First-principles data

SiGeO4 (Cmmm), -2.25% biaxial strain in the (001) plane | GW (G0W0 from PBE) | calculated Eg (direct) 5.958 eV